Relaxed structures from a DFT study of interstitial H in amorphous Sn-Zn oxide (Sn:Zn = 1:1)

They can include metastable forms and reference structures, such as a clean host or a free molecule. Learned potentials proposed many of the starting structures, and made any amorphous part.

A periodic cell (HO93Sn31Zn31, charge +1), relaxed in r2SCAN:
156
Lattice="12.4516 0 0 0 12.4516 0 0 0 12.4516" pbc="T T T"
O 4.569 7.135 0.131
O 7.113 4.845 0.202
Zn 8.892 7.703 0.313
O 2.063 3.922 0.366
Zn 5.587 8.989 0.41
Sn 4.081 11.955 0.379
Zn 2.207 9.694 0.457
Zn 12.032 8.553 0.741
O 6.059 11.324 0.656
O 10.212 9.046 0.751
O 3.645 1.434 0.873
O 9.379 3.166 0.944
O 10.086 6.185 0.865
Sn 5.864 5.976 1.232
O 7.079 7.738 1.163
O 11.985 4.389 1.296
O 0.552 6.802 1.285
O 7.167 1.592 1.422
O 0.711 0.712 1.478
Sn 0.716 2.755 1.458
O 4.588 4.363 1.621
Sn 7.677 11.947 1.666
O 9.661 12.159 2.049
Zn 2.176 7.085 2.251
O 8.117 10.016 2.308
O 12.221 10.228 2.313
O 3.547 11.598 2.318
Sn 11.432 6.08 2.45
O 2.327 8.991 2.415
O 5.334 9.408 2.362
Sn 10.175 10.193 2.41
Zn 8.897 3.988 2.64
Zn 3.152 0.98 2.867
Zn 0.239 12.003 2.934
O 2.142 2.869 2.991
Zn 10.32 1.209 3.147
O 5.826 6.674 3.108
Sn 6.957 8.55 3.122
O 11.887 2.467 3.15
O 7.017 4.138 3.172
O 11.279 7.878 3.265
Sn 6.732 2.03 3.409
O 2.771 5.724 3.434
O 6.948 0 3.513
O 4.732 2.109 3.459
Sn 3.803 9.933 3.472
Sn 3.82 3.927 3.586
O 10.101 5.081 3.553
Zn 0.428 8.979 3.839
O 8.813 2.245 3.887
O 1.585 0.371 4.138
H 1.046 5.299 4.086
O 8.15 7.246 4.144
O 11.249 12.405 4.241
O 0.099 5.455 4.286
O 9.891 9.866 4.394
Zn 0.941 2.152 4.484
Zn 11.286 3.834 4.452
Sn 6.831 5.653 4.596
Zn 9.919 7.878 4.734
O 4.431 8.377 4.699
O 6.727 9.651 4.918
O 4.85 5.124 4.952
O 1.551 7.749 4.997
Sn 3.393 6.711 5.139
O 3.32 10.916 5.14
Zn 7.167 11.546 5.228
O 6.623 2.216 5.446
O 0.173 10.236 5.388
O 3.394 2.991 5.523
Sn 10.722 11.19 5.691
O 8.104 4.661 5.835
Sn 8.526 2.709 5.885
Sn 1.45 11.828 5.868
O 10.504 2.95 5.997
Zn 4.746 1.707 6.056
O 0.664 3.144 6.059
O 2.137 5.535 6.267
Sn 0.391 6.637 6.287
O 10.987 7.384 6.265
O 6.605 6.692 6.438
Sn 5.889 8.595 6.397
O 8.807 11.795 6.384
O 5.712 12.339 6.48
O 2.888 0.588 6.774
O 12.152 12.314 6.889
O 4.117 7.263 6.952
Sn 2.422 3.74 7.083
Sn 4.024 11.416 7.101
Zn 8.509 5.701 7.349
O 10.515 9.927 7.349
Zn 0.126 9.648 7.435
O 2.007 10.526 7.404
Sn 11.734 3.426 7.562
O 4.702 9.648 7.588
O 8.237 2.015 7.739
O 12.231 5.349 7.699
Zn 2.943 8.602 7.723
Zn 5.262 5.936 7.781
O 1.078 7.904 7.834
O 7.35 9.302 7.769
Zn 6.699 0.839 7.967
Zn 10.364 8.042 8.061
O 4.079 4.433 8.165
Sn 8.8 10.849 8.222
O 9.866 4.521 8.299
O 5.103 1.817 8.463
O 8.761 7.074 8.531
O 1.183 3.195 8.552
Zn 11.702 0.467 8.682
O 10.931 2.261 8.987
O 7.279 11.879 9.148
O 3.623 11.506 9.153
Sn 8.979 3.023 9.319
O 7 4.173 9.296
Zn 1.664 11.333 9.279
O 10.152 11.956 9.3
Zn 11.129 5.716 9.382
O 5.659 6.936 9.497
O 0.253 9.985 9.468
Sn 5.111 3.457 9.635
Sn 7.493 8.287 9.579
O 11.44 7.585 9.699
Zn 3.927 0.833 9.758
O 3.099 8.463 9.772
O 9.087 9.608 9.825
O 0.831 0.506 9.921
Sn 0.925 8.072 10.002
Zn 4.258 9.993 10.226
Zn 1.273 2.577 10.336
Zn 10.934 10.286 10.356
O 3.295 2.492 10.537
Zn 7.426 5.49 10.707
O 1.944 6.388 10.713
Sn 3.955 6.761 10.683
O 6.21 9.568 10.685
O 8.466 1.732 10.825
O 9.042 4.252 10.971
O 4.436 4.834 11.04
O 11.883 4.932 11.003
O 5.053 0.014 11.103
Zn 9.727 0.226 11.113
Sn 6.769 11.48 11.053
O 7.969 7.22 11.158
O 5.772 2.69 11.522
O 11.258 11.658 11.787
O 0.156 2.221 11.92
O 0.881 8.828 11.872
Sn 0.477 0.202 11.962
Zn 0.992 5.456 12.149
O 2.149 11.593 12.07
O 8.366 11.769 12.139
O 4.004 9.941 12.212
Sn 7.629 2.863 12.338
Sn 10.501 4.491 12.328
Sn 3.929 3.224 12.434

A periodic cell (HO93Sn31Zn31, charge +1), relaxed in HSE06:
156
Lattice="12.4516 0 0 0 12.4516 0 0 0 12.4516" pbc="T T T"
O 4.591 7.126 0.113
O 7.104 4.843 0.209
Zn 8.89 7.702 0.314
O 2.074 3.909 0.38
Zn 5.574 8.987 0.422
Zn 2.201 9.702 0.444
Sn 4.086 11.952 0.385
O 6.061 11.33 0.662
Zn 12.026 8.553 0.774
O 10.2 9.047 0.785
O 3.671 1.429 0.867
O 9.364 3.187 0.93
O 10.101 6.184 0.865
Sn 5.863 5.978 1.228
O 7.077 7.735 1.171
O 11.976 4.364 1.296
O 0.549 6.781 1.296
O 7.179 1.606 1.432
O 0.694 0.716 1.473
Sn 0.721 2.748 1.456
O 4.585 4.373 1.613
Sn 7.668 11.955 1.672
O 9.644 12.157 2.054
Zn 2.154 7.088 2.281
O 8.105 10.03 2.329
O 12.197 10.227 2.327
O 3.568 11.593 2.319
Sn 11.439 6.061 2.446
O 2.332 8.993 2.413
O 5.332 9.398 2.375
Sn 10.16 10.208 2.417
Zn 8.887 3.992 2.638
Zn 3.172 0.977 2.867
Zn 0.228 12.007 2.936
O 2.155 2.861 2.983
O 5.835 6.667 3.095
Sn 6.957 8.549 3.118
Zn 10.311 1.206 3.168
O 11.899 2.457 3.151
O 7.016 4.137 3.195
O 11.288 7.847 3.261
Sn 6.736 2.038 3.416
O 2.767 5.715 3.446
O 6.955 0.017 3.512
O 4.744 2.133 3.453
O 10.108 5.074 3.538
Sn 3.798 9.923 3.468
Sn 3.82 3.93 3.577
O 8.809 2.254 3.901
Zn 0.396 8.973 3.857
O 1.579 0.355 4.146
H 1.046 5.3 4.088
O 8.132 7.249 4.146
O 11.227 12.384 4.246
O 0.102 5.448 4.28
Zn 11.293 3.83 4.441
O 9.912 9.854 4.389
Zn 0.958 2.147 4.476
Sn 6.816 5.662 4.594
Zn 9.925 7.859 4.721
O 4.415 8.364 4.689
O 4.84 5.13 4.93
O 6.711 9.641 4.914
O 1.543 7.729 4.996
Sn 3.385 6.705 5.139
O 3.318 10.904 5.129
Zn 7.155 11.542 5.228
O 6.634 2.21 5.447
O 0.174 10.236 5.392
O 3.4 3 5.533
Sn 10.724 11.173 5.696
O 8.076 4.674 5.839
Sn 8.519 2.738 5.885
Sn 1.448 11.817 5.866
O 10.488 2.983 5.998
Zn 4.76 1.73 6.091
O 0.661 3.135 6.056
O 2.13 5.536 6.27
Sn 0.394 6.639 6.296
O 11 7.383 6.264
O 6.575 6.701 6.42
Sn 5.88 8.592 6.385
O 8.811 11.762 6.389
O 5.707 12.34 6.495
O 2.883 0.566 6.763
O 4.1 7.262 6.939
O 12.156 12.296 6.881
Sn 2.415 3.748 7.074
Sn 4.021 11.412 7.082
Zn 8.516 5.695 7.359
Zn 0.133 9.645 7.439
O 10.519 9.926 7.353
O 2.009 10.526 7.394
Sn 11.736 3.425 7.544
O 4.692 9.647 7.551
O 8.24 2.047 7.734
O 12.227 5.336 7.681
Zn 2.941 8.599 7.729
Zn 5.236 5.946 7.784
O 1.076 7.898 7.84
O 7.326 9.31 7.777
Zn 6.719 0.838 7.976
Zn 10.363 8.035 8.068
O 4.077 4.416 8.16
Sn 8.799 10.84 8.222
O 9.866 4.53 8.308
O 5.127 1.831 8.471
O 1.186 3.2 8.534
O 8.737 7.096 8.512
Zn 11.694 0.47 8.671
O 10.926 2.27 8.955
O 3.637 11.505 9.133
O 7.302 11.882 9.166
Sn 8.982 3.042 9.319
O 6.995 4.171 9.315
Zn 1.673 11.342 9.258
O 10.147 11.951 9.291
Zn 11.17 5.698 9.391
O 5.635 6.943 9.498
O 0.272 9.978 9.472
Sn 5.109 3.465 9.64
Sn 7.492 8.297 9.572
O 11.464 7.571 9.689
Zn 3.97 0.827 9.752
O 3.097 8.46 9.781
O 9.088 9.604 9.81
O 0.827 0.495 9.918
Sn 0.93 8.077 10.013
Zn 4.259 9.995 10.224
Zn 1.302 2.548 10.309
Zn 10.949 10.309 10.339
O 3.317 2.484 10.54
Zn 7.44 5.494 10.719
O 1.951 6.406 10.726
Sn 3.955 6.758 10.684
O 6.217 9.578 10.676
O 8.478 1.768 10.826
O 9.059 4.27 10.965
O 4.415 4.83 11.031
O 11.884 4.92 11.023
Zn 9.714 0.229 11.102
O 7.958 7.238 11.148
Sn 6.769 11.471 11.057
O 5.059 12.443 11.11
O 5.772 2.705 11.528
O 11.267 11.682 11.77
O 0.201 2.211 11.916
O 0.864 8.821 11.881
Sn 0.485 0.207 11.961
O 2.152 11.61 12.089
O 8.345 11.801 12.141
Zn 1 5.441 12.15
O 4.005 9.953 12.211
Sn 7.623 2.866 12.34
Sn 10.495 4.5 12.332
Sn 3.932 3.22 12.434

A periodic cell (O93Sn31Zn31), relaxed in r2SCAN:
155
Lattice="12.4516 0 0 0 12.4516 0 0 0 12.4516" pbc="T T T"
O 4.619 7.125 0.091
O 7.128 4.837 0.214
Zn 8.88 7.715 0.318
O 2.067 3.926 0.358
Zn 5.575 8.97 0.411
Sn 4.075 11.927 0.396
Zn 2.16 9.657 0.468
Zn 11.951 8.385 0.595
O 10.214 9.085 0.668
O 6.07 11.304 0.662
O 3.648 1.416 0.869
O 9.397 3.159 0.919
O 10.131 6.25 0.867
Sn 5.855 5.959 1.236
O 7.08 7.724 1.166
O 11.979 4.419 1.302
O 0.518 6.81 1.331
O 7.187 1.578 1.429
O 0.709 0.749 1.492
Sn 0.704 2.792 1.468
O 4.619 4.321 1.612
Sn 7.7 11.922 1.675
O 9.679 12.132 2.075
O 8.14 9.979 2.291
O 12.229 10.304 2.343
O 3.575 11.607 2.34
O 2.308 9.021 2.417
O 5.329 9.391 2.366
Sn 10.209 10.138 2.399
Zn 2.006 7.104 2.481
Zn 8.863 3.931 2.607
Sn 11.421 6.087 2.558
Zn 3.134 0.986 2.867
O 2.151 2.877 2.984
Zn 0.214 12.063 2.965
Zn 10.324 1.215 3.145
O 5.859 6.655 3.115
Sn 6.957 8.54 3.124
O 11.862 2.512 3.153
O 6.999 4.103 3.186
O 11.19 7.976 3.21
Sn 6.722 2.003 3.418
O 2.962 5.772 3.382
O 4.725 2.095 3.477
O 9.975 5.086 3.513
Sn 3.794 9.925 3.476
O 6.943 12.423 3.511
Sn 3.827 3.928 3.601
Zn 0.406 9.045 3.813
O 8.8 2.215 3.889
O 1.583 0.415 4.154
O 8.152 7.266 4.174
O 11.267 0.043 4.313
O 12.416 5.502 4.319
O 9.87 9.939 4.404
Zn 0.91 2.213 4.465
Zn 11.25 3.925 4.462
Sn 6.862 5.636 4.6
O 4.445 8.383 4.713
Zn 9.897 7.957 4.758
O 1.569 7.734 4.864
O 6.74 9.649 4.922
O 4.9 5.095 4.989
Sn 3.429 6.688 5.13
O 3.315 10.929 5.134
Zn 7.174 11.54 5.238
O 0.168 10.265 5.388
O 6.631 2.173 5.461
O 3.407 3 5.534
Sn 10.72 11.232 5.711
Sn 8.536 2.685 5.885
O 8.103 4.636 5.858
Sn 1.445 11.865 5.876
Zn 4.732 1.685 6.047
O 10.511 2.953 5.985
O 0.703 3.071 6.119
Sn 0.355 6.549 6.08
O 11.039 7.507 6.235
O 2.156 5.543 6.254
O 6.638 6.689 6.449
Sn 5.9 8.587 6.396
O 8.795 11.829 6.405
O 5.709 12.318 6.49
O 2.909 0.592 6.788
O 4.148 7.241 6.944
O 12.163 12.335 6.916
Sn 2.429 3.758 7.09
Sn 4.015 11.395 7.101
Zn 8.5 5.695 7.366
Zn 0.14 9.576 7.365
O 10.503 9.956 7.354
O 2.006 10.532 7.384
Sn 11.743 3.428 7.552
O 12.178 5.365 7.598
O 4.691 9.626 7.58
O 8.245 2.015 7.749
Zn 2.944 8.562 7.697
Zn 5.292 5.911 7.768
O 1.096 7.865 7.77
O 7.345 9.316 7.776
Zn 6.705 0.832 7.958
Zn 10.397 8.041 8.036
O 4.096 4.427 8.175
Sn 8.803 10.858 8.234
O 9.862 4.524 8.307
O 5.111 1.798 8.481
O 8.78 7.098 8.509
O 1.187 3.293 8.596
Zn 11.715 0.473 8.707
O 10.944 2.269 8.986
Zn 1.641 11.322 9.248
O 3.61 11.488 9.157
O 7.28 11.884 9.164
Sn 8.991 3.027 9.327
O 7.006 4.167 9.303
O 10.156 11.965 9.309
Zn 11.164 5.705 9.351
O 0.25 9.963 9.425
O 5.678 6.918 9.489
Sn 5.12 3.44 9.642
Sn 7.506 8.287 9.575
O 11.451 7.573 9.677
Zn 3.924 0.813 9.763
O 3.114 8.442 9.752
O 9.083 9.621 9.841
O 0.857 0.508 9.93
Sn 0.944 8.047 9.94
Zn 4.244 9.983 10.239
Zn 1.279 2.604 10.348
Zn 10.953 10.287 10.349
O 3.303 2.478 10.541
Zn 7.423 5.485 10.719
O 1.956 6.367 10.7
Sn 3.967 6.74 10.666
O 6.207 9.558 10.686
O 8.479 1.733 10.825
O 9.053 4.263 10.976
O 4.451 4.817 11.042
O 11.889 4.967 11.011
Zn 9.735 0.226 11.121
O 7.985 7.215 11.149
Sn 6.768 11.466 11.064
O 5.04 12.435 11.112
O 5.782 2.67 11.526
O 0.872 8.779 11.829
O 11.277 11.672 11.775
O 0.162 2.231 11.919
Sn 0.491 0.218 11.978
O 2.132 11.57 12.114
O 8.369 11.777 12.143
Zn 1.001 5.483 12.179
O 3.982 9.919 12.223
Sn 7.637 2.853 12.34
Sn 10.501 4.545 12.342
Sn 3.931 3.208 12.438

A periodic cell (O93Sn31Zn31), relaxed in HSE06:
155
Lattice="12.4516 0 0 0 12.4516 0 0 0 12.4516" pbc="T T T"
O 4.632 7.114 0.082
O 7.118 4.837 0.22
Zn 8.881 7.708 0.324
O 2.077 3.913 0.374
Zn 5.56 8.967 0.426
Sn 4.079 11.926 0.399
Zn 2.158 9.664 0.454
Zn 11.955 8.396 0.649
O 10.204 9.081 0.714
O 6.068 11.312 0.667
O 3.674 1.413 0.865
O 9.38 3.183 0.907
O 10.143 6.243 0.873
Sn 5.853 5.96 1.236
O 7.076 7.723 1.176
O 11.971 4.391 1.303
O 0.52 6.786 1.343
O 7.195 1.596 1.439
O 0.69 0.75 1.484
Sn 0.711 2.781 1.466
O 4.615 4.331 1.606
Sn 7.684 11.935 1.678
O 9.655 12.139 2.075
O 8.123 10 2.312
O 3.591 11.601 2.338
O 2.311 9.021 2.416
O 5.326 9.384 2.379
Sn 10.188 10.169 2.404
O 12.201 10.298 2.35
Zn 1.999 7.105 2.5
Zn 8.852 3.944 2.604
Sn 11.436 6.064 2.558
Zn 3.155 0.983 2.867
O 2.165 2.867 2.976
Zn 0.208 12.061 2.963
O 5.864 6.65 3.104
Sn 6.955 8.54 3.121
Zn 10.314 1.216 3.17
O 11.877 2.499 3.155
O 6.998 4.107 3.205
O 11.214 7.936 3.214
Sn 6.727 2.016 3.426
O 2.957 5.761 3.393
O 4.737 2.118 3.475
O 9.99 5.079 3.502
Sn 3.787 9.915 3.472
O 6.949 12.445 3.51
Sn 3.827 3.931 3.595
Zn 0.374 9.037 3.828
O 8.796 2.229 3.904
O 1.578 0.397 4.16
O 8.134 7.266 4.171
O 11.243 0.011 4.308
O 12.416 5.493 4.325
O 9.893 9.92 4.396
Zn 0.933 2.207 4.46
Zn 11.254 3.913 4.452
Sn 6.844 5.647 4.6
Zn 9.907 7.932 4.738
O 4.431 8.373 4.704
O 1.565 7.715 4.864
O 6.726 9.639 4.92
O 4.892 5.1 4.971
Sn 3.422 6.684 5.129
O 3.313 10.917 5.123
Zn 7.16 11.537 5.237
O 0.171 10.264 5.392
O 6.64 2.173 5.461
O 3.408 3.01 5.542
Sn 10.723 11.21 5.713
Sn 8.526 2.717 5.887
O 8.08 4.652 5.857
Sn 1.443 11.854 5.873
O 10.494 2.977 5.99
Zn 4.74 1.704 6.072
O 0.7 3.069 6.114
Sn 0.353 6.54 6.074
O 11.048 7.496 6.234
O 2.153 5.547 6.258
O 6.612 6.699 6.434
Sn 5.891 8.584 6.387
O 8.801 11.793 6.407
O 5.703 12.32 6.503
O 2.905 0.573 6.772
O 4.137 7.241 6.931
O 12.165 12.322 6.902
Sn 2.421 3.768 7.081
Sn 4.012 11.391 7.082
Zn 8.506 5.693 7.373
Zn 0.152 9.567 7.367
O 10.509 9.953 7.356
O 2.007 10.536 7.374
Sn 11.745 3.426 7.534
O 4.681 9.626 7.545
O 12.178 5.35 7.584
O 8.246 2.046 7.745
Zn 2.942 8.554 7.706
Zn 5.267 5.923 7.776
O 1.097 7.859 7.783
O 7.322 9.322 7.785
Zn 6.721 0.833 7.968
Zn 10.399 8.031 8.038
O 4.093 4.41 8.17
Sn 8.802 10.847 8.232
O 9.861 4.534 8.315
O 5.134 1.813 8.492
O 8.758 7.119 8.493
O 1.19 3.29 8.576
Zn 11.705 0.478 8.691
O 10.938 2.28 8.955
O 3.624 11.488 9.136
Zn 1.652 11.331 9.229
O 7.302 11.887 9.178
Sn 8.992 3.048 9.326
O 7 4.167 9.322
O 10.151 11.961 9.297
Zn 11.204 5.688 9.36
O 0.27 9.958 9.43
O 5.656 6.922 9.496
Sn 5.117 3.45 9.648
Sn 7.507 8.297 9.571
O 11.473 7.56 9.666
Zn 3.965 0.809 9.756
O 3.115 8.438 9.764
O 9.084 9.621 9.828
O 0.849 0.497 9.925
Sn 0.947 8.053 9.952
Zn 4.247 9.984 10.235
Zn 1.306 2.574 10.32
Zn 10.97 10.31 10.327
O 3.323 2.471 10.547
Zn 7.436 5.492 10.729
O 1.963 6.387 10.715
Sn 3.966 6.739 10.672
O 6.214 9.568 10.677
O 8.49 1.77 10.826
O 9.068 4.281 10.971
O 4.429 4.813 11.035
O 11.89 4.956 11.031
Zn 9.72 0.228 11.107
O 7.976 7.234 11.142
Sn 6.767 11.459 11.065
O 5.045 12.414 11.117
O 5.782 2.687 11.532
O 0.853 8.776 11.839
O 11.283 11.694 11.758
O 0.206 2.221 11.915
Sn 0.495 0.221 11.974
O 2.135 11.589 12.129
O 8.344 11.81 12.144
Zn 1.009 5.469 12.181
O 3.983 9.931 12.222
Sn 7.631 2.859 12.341
Sn 10.497 4.552 12.347
Sn 3.934 3.205 12.44

A periodic cell (HO93Sn31Zn31, charge +1), relaxed in r2SCAN:
156
Lattice="12.4516 0 0 0 12.4516 0 0 0 12.4516" pbc="T T T"
Sn 3.912 3.123 0.005
O 7.086 4.855 0.05
O 4.552 7.052 0.097
Zn 11.735 7.908 0.058
Zn 8.855 7.767 0.338
O 2.074 3.799 0.419
Zn 5.472 8.908 0.385
Sn 4.068 11.887 0.445
O 10.241 9.115 0.48
O 10.424 6.368 0.595
O 9.339 3.385 0.719
Zn 1.981 9.797 0.655
O 6.07 11.312 0.662
O 3.727 1.369 0.952
O 7.054 7.69 1.081
Sn 5.852 5.889 1.243
O 11.939 4.357 1.323
O 0.737 6.667 1.268
O 7.2 1.644 1.433
O 0.836 0.722 1.538
Sn 0.67 2.737 1.521
O 4.567 4.304 1.607
Sn 7.692 11.983 1.647
O 9.671 12.205 2.014
O 8.161 10.006 2.133
Sn 10.292 10.224 2.175
O 12.288 10.427 2.238
Zn 2.27 7.124 2.274
O 5.263 9.399 2.331
O 3.54 11.596 2.396
Zn 8.856 4.075 2.483
Sn 11.622 6.079 2.476
O 2.272 9.025 2.544
Zn 3.083 0.981 2.914
O 6.953 4.263 2.98
O 5.743 6.742 3.048
Sn 6.939 8.631 3.023
Zn 0.186 12.129 3.033
O 2.124 2.87 3.06
O 11.361 7.953 3.092
Zn 10.219 1.243 3.232
O 11.86 2.48 3.177
O 10.018 5.248 3.31
Sn 6.775 2.13 3.409
O 2.865 5.778 3.44
O 7.005 0.082 3.507
Sn 3.8 9.948 3.545
O 4.755 2.122 3.56
Sn 3.778 3.939 3.615
Zn 0.469 9.083 3.705
O 8.799 2.439 3.817
O 8.09 7.333 4.019
O 1.554 0.435 4.24
O 9.909 9.914 4.18
O 11.2 0.07 4.329
Zn 11.128 3.957 4.291
O 12.356 5.492 4.416
Zn 9.883 7.94 4.388
Sn 6.769 5.735 4.501
Zn 0.853 2.222 4.564
O 4.372 8.367 4.739
O 6.634 9.731 4.835
O 4.853 5.118 4.978
O 1.516 7.778 5.083
Sn 3.327 6.686 5.204
O 3.283 10.943 5.201
Zn 7.159 11.594 5.208
O 0.139 10.26 5.267
O 6.694 2.429 5.433
O 8.236 4.888 5.542
O 3.398 2.988 5.583
Sn 10.681 11.144 5.617
O 10.576 2.822 5.761
Zn 4.848 1.775 5.866
Sn 1.369 11.79 5.911
Sn 8.576 2.96 5.969
Sn 0.294 6.56 6.135
O 10.66 7.304 6.123
O 0.736 2.933 6.317
O 2.078 5.503 6.346
O 6.571 6.772 6.348
Sn 5.83 8.65 6.335
O 5.656 0.002 6.424
O 8.771 11.719 6.359
H 10.533 8.125 6.673
O 2.708 0.54 6.921
Zn 8.95 6.063 6.923
O 4.056 7.262 7.018
O 12.081 12.206 6.953
Sn 3.998 11.493 7.12
Sn 2.462 3.722 7.165
O 10.472 9.806 7.187
Sn 11.581 3.477 7.404
O 1.843 10.413 7.44
O 4.649 9.698 7.531
O 9.565 4.276 7.639
O 11.998 5.428 7.642
Zn 12.397 9.622 7.559
O 8.223 1.989 7.718
Zn 5.329 5.943 7.707
Zn 2.826 8.631 7.663
O 7.311 9.289 7.724
O 0.898 7.838 7.927
Zn 6.705 0.832 7.972
O 4.175 4.43 8.168
Sn 8.834 10.773 8.18
O 8.648 6.963 8.518
O 5.089 1.735 8.568
Zn 11.629 0.538 8.666
O 1.236 3.654 8.765
O 10.936 2.393 8.938
O 7.269 11.824 9.123
Sn 8.944 3.191 9.209
Zn 1.516 11.409 9.193
O 3.495 11.474 9.153
O 10.123 11.95 9.283
O 7.01 4.085 9.43
Zn 0.417 5.424 9.412
O 5.746 6.847 9.54
Sn 7.439 8.297 9.51
O 0.116 9.992 9.583
Sn 5.092 3.394 9.664
Zn 3.832 0.784 9.812
O 3.123 8.435 9.77
Zn 9.965 6.719 9.859
O 9.013 9.62 9.856
O 0.748 0.564 9.952
Sn 0.994 8.197 10.062
Zn 4.122 10.051 10.335
Zn 1.125 2.666 10.443
O 11.683 7.236 10.408
O 9.491 4.74 10.517
Zn 10.798 10.328 10.512
O 3.222 2.443 10.581
Zn 7.383 5.553 10.649
O 1.947 6.301 10.567
Sn 3.98 6.7 10.632
O 6.157 9.496 10.708
O 8.612 2.011 10.816
Zn 9.706 0.365 11.041
O 4.413 4.77 11.043
O 8.253 7.224 11.03
Sn 6.742 11.418 11.026
O 12.321 4.582 11.052
O 4.961 12.297 11.087
O 5.725 2.574 11.539
O 11.163 11.753 11.833
Sn 0.437 0.195 12.026
O 0.013 2.163 12.028
O 0.93 8.733 11.969
O 2.101 11.584 12.114
O 8.287 12.004 12.072
Sn 10.673 4.535 12.16
Sn 7.553 2.851 12.329
Zn 1.209 5.426 12.259
O 3.885 9.895 12.304

A periodic cell (HO93Sn31Zn31, charge +1), relaxed in HSE06:
156
Lattice="12.4516 0 0 0 12.4516 0 0 0 12.4516" pbc="T T T"
Sn 3.919 3.131 0.006
O 7.073 4.863 0.065
O 4.566 7.057 0.069
Zn 11.718 7.969 0.082
O 2.095 3.818 0.435
Zn 8.845 7.772 0.352
Zn 5.468 8.922 0.397
Sn 4.075 11.899 0.443
O 10.405 6.371 0.631
O 10.214 9.116 0.574
Zn 2.013 9.796 0.636
O 9.327 3.412 0.701
O 6.07 11.315 0.668
O 3.734 1.374 0.941
O 7.04 7.704 1.097
Sn 5.839 5.91 1.228
O 11.927 4.338 1.312
O 0.714 6.651 1.291
O 7.211 1.66 1.43
O 0.773 0.733 1.523
Sn 0.683 2.741 1.502
O 4.573 4.321 1.597
Sn 7.677 11.993 1.647
O 9.647 12.207 2.019
O 8.134 10.033 2.183
Sn 10.258 10.248 2.222
Zn 2.219 7.126 2.317
O 5.253 9.386 2.347
O 12.241 10.432 2.278
O 3.556 11.593 2.388
Zn 8.841 4.075 2.478
Sn 11.606 6.067 2.476
O 2.262 9.032 2.553
Zn 3.104 0.98 2.917
O 2.138 2.867 3.044
O 6.949 4.249 3.008
O 5.75 6.726 3.037
Sn 6.93 8.63 3.03
Zn 0.172 12.142 3.037
O 11.369 7.914 3.135
Zn 10.216 1.244 3.244
O 11.881 2.473 3.171
O 10.018 5.229 3.308
Sn 6.774 2.135 3.404
O 2.867 5.775 3.45
O 7 0.098 3.499
O 4.763 2.146 3.542
Sn 3.788 9.941 3.539
Sn 3.783 3.945 3.595
Zn 0.438 9.088 3.711
O 8.79 2.439 3.822
O 8.072 7.33 4.021
O 1.549 0.425 4.245
O 9.913 9.897 4.207
O 11.171 0.048 4.336
Zn 11.133 3.937 4.269
O 12.346 5.476 4.425
Zn 9.878 7.918 4.402
Sn 6.756 5.732 4.496
Zn 0.88 2.226 4.56
O 4.358 8.361 4.734
O 6.623 9.719 4.837
O 4.845 5.113 4.957
O 1.511 7.751 5.1
Sn 3.326 6.68 5.204
O 3.285 10.94 5.18
Zn 7.15 11.588 5.199
O 0.14 10.256 5.285
O 6.697 2.403 5.425
O 3.395 2.976 5.574
O 8.193 4.885 5.571
Sn 10.686 11.131 5.632
O 10.544 2.835 5.755
Zn 4.858 1.779 5.884
Sn 1.37 11.781 5.906
Sn 8.556 2.967 5.954
Sn 0.298 6.529 6.131
O 10.675 7.286 6.146
O 0.722 2.948 6.32
O 2.086 5.493 6.343
O 6.545 6.778 6.328
Sn 5.82 8.644 6.323
O 8.769 11.693 6.363
O 5.645 12.442 6.437
H 10.557 8.112 6.682
O 2.707 0.51 6.913
Zn 8.934 6.065 6.94
O 12.091 12.196 6.942
O 4.044 7.253 7.006
Sn 2.472 3.718 7.14
Sn 3.991 11.469 7.098
O 10.479 9.803 7.194
Sn 11.549 3.479 7.373
O 1.869 10.407 7.42
O 4.646 9.686 7.505
O 9.58 4.296 7.649
Zn 12.417 9.61 7.555
O 8.221 2.029 7.71
O 12.056 5.391 7.656
Zn 5.317 5.95 7.712
Zn 2.818 8.608 7.679
O 7.296 9.28 7.728
Zn 6.727 0.827 7.972
O 0.89 7.82 7.956
O 4.188 4.408 8.147
Sn 8.825 10.756 8.172
O 8.624 6.958 8.538
Zn 11.623 0.538 8.65
O 5.128 1.758 8.568
O 1.328 3.603 8.769
O 10.934 2.4 8.905
O 3.532 11.468 9.137
O 7.285 11.823 9.132
Sn 8.943 3.214 9.207
Zn 1.555 11.402 9.172
O 10.116 11.942 9.257
O 7.01 4.092 9.44
Zn 0.544 5.319 9.395
O 5.725 6.863 9.537
Sn 7.433 8.302 9.511
O 0.167 9.997 9.573
Sn 5.097 3.408 9.663
Zn 3.916 0.773 9.79
O 3.114 8.422 9.785
O 9.005 9.621 9.839
O 0.755 0.536 9.934
Zn 9.956 6.746 9.88
Sn 0.966 8.182 10.077
Zn 4.134 10.033 10.323
Zn 1.235 2.536 10.376
Zn 10.832 10.333 10.442
O 9.47 4.753 10.525
O 11.585 7.435 10.486
O 3.279 2.421 10.588
O 1.937 6.303 10.553
Sn 3.972 6.705 10.626
Zn 7.389 5.561 10.659
O 6.165 9.509 10.696
O 8.615 2.037 10.81
Zn 9.684 0.351 11.016
O 4.388 4.777 11.019
O 8.223 7.248 11.042
Sn 6.748 11.411 11.024
O 12.262 4.697 11.055
O 4.987 12.299 11.102
O 5.731 2.612 11.546
O 11.176 11.762 11.787
Sn 0.437 0.197 12.018
O 0.122 2.175 11.979
O 0.965 8.707 11.982
O 2.103 11.608 12.139
O 8.268 12.018 12.072
Sn 10.649 4.58 12.166
Sn 7.554 2.862 12.325
Zn 1.185 5.422 12.268
O 3.898 9.92 12.295
